{"compound": "HP3-silicon disulfide", "method": "DD-RSH-CAM", "theoretical VBM–CBM gap [eV]": 4.75}